Calculated properties

| Formula | Symmetry | Method | Result |
|---|---|---|---|
| KZrS2 | R-3m | r2SCAN | spectral position of the reflectivity minimum 660 nm; reflectance at the dip 8 % |
| tetragonal CaAuZn2Sn | I4mm, #107 | r2SCAN | DOS at the Fermi level 0.38 per eV per atom |
| tetragonal FeCo5Al4 | P4/mmm, #123 | r2SCAN | 3d orbital population per Fe atom (occupied states) 6.6; normalized first moment of the occupied Fe 3d projected density of states about EF -3.37 eV; 3d orbital population per Co atom (occupied states) 8.0; normalized first moment of the occupied Co 3d projected density of states about EF -2.10 eV; 3p orbital population per Al atom (occupied states) 2.4; normalized first moment of the occupied Al 3p projected density of states about EF -4.35 eV |
| BaAgScS3 | P21/m | r2SCAN | electron effective mass me* along the b direction 0.40 m₀; electron effective mass me* at 6° from a 0.47 m₀; conduction-band effective mass at 6° from the normal to the (001) plane 2.4 m₀ |